compound & space group & method & result \\
\hline
RbNaNiP2 & Cmcm, orthorhombic & r²SCAN & energy of formation -0.57 eV per atom \\
Cu4Ni3O7 & P1, triclinic & r²SCAN & calculated least direct gap 0.77 eV \\